Simulation summary

formula  symmetry  case  functional  remark  result
monoclinic K5O6U  #12  -  DFT (r2SCAN)  -  average volume per atom 18.2 Å^3/atom
monoclinic GaLa2N3  #15  point defect N_{Ga}  hybrid DFT (HSE06)  -  transition level ε(3+/2+) measured from the VBM 0.25 eV; transition level ε(3+/2+) measured down from the CBM 2.38 eV; transition level ε(0/2−) measured from the VBM 1.40 eV; transition level ε(0/2−) measured down from the CBM 1.23 eV
a-Sr0.6Ca0.4O/GaN  -  -  r²SCAN with hybrid band edges  a learned potential made the glass; this method missed its lab check  valence band offset of the semiconductor with respect to the insulator -0.001 eV
tetragonal ordered Ba0.2Sr0.8Te  #139  p-type transport  HSE06 + SOC  -  maximum PF/τ at room temperature 5.4 ×10¹⁰ W/(m K² s); maximum PF/τ at 600 K 14 ×10¹⁰ W/(m K² s); maximum PF/τ at 900 K 24 ×10¹⁰ W/(m K² s)
orthorhombic AuKSe3Th  #63  -  r²SCAN+rVV10  -  magnitude of the Au quadrupole coupling constant 125 MHz; highest Au NQR frequency 64.2 MHz
P63/m Nb3S4(10-10) on I4mm Pb2ZrTiO6(100) [perovskite (110)]  -  -  r²SCAN+rVV10  -  dipole-induced potential shift at the interface -0.22 eV
MgCm2IrO6  P21/c  193Ir Mössbauer spectrum  DFT (r2SCAN)  -  quadrupolar splitting for Ir -3.86 mm/s; electric field gradient Vzz at Ir -24.7 ×10²¹ V/m²; η of the EFG at Ir 0.28
TaFePd6  P4/mmm  -  r²SCAN + SOC  -  m_orb(Fe) for M ∥ c 0.066 μ_B; Fe orbital moment for magnetization along the a axis 0.073 μ_B
Ca3Al2As4  C2/c  interstitial H  hybrid DFT (HSE06)  -  transition level ε(1+/1−) measured from the VBM 0.43 eV; transition level ε(1+/1−) measured down from the CBM 1.30 eV
monoclinic Co5Pt2  #12  -  DFT (r2SCAN)  -  electric field gradient Vzz at Pt 3.26 ×10²¹ V/m²; η of the EFG at Pt 0.87
CInZr2 MAX phase  -  p-type transport  r²SCAN + SOC  The undoped crystal's own electrons and holes change the coefficient by 10 μV/K or more up to 10²¹ per cm³ at 300 K, up to 10²¹ at 600 K and up to 10²¹ at 900 K, and the second set's often at heavier doping and lower temperature too. Those values hang on the overlap, and on giving electrons and holes the same relaxation time. r2SCAN can close a real gap. HSE06 gives these bands no gap  maximum PF/τ at room temperature 0.65 ×10¹⁰ W/(m K² s)
trigonal S2Sr3Te  #164  -  HSE06 + SOC  -  thermoelectric power of the undoped crystal at 900 K with density-of-states scattering -389 μV/K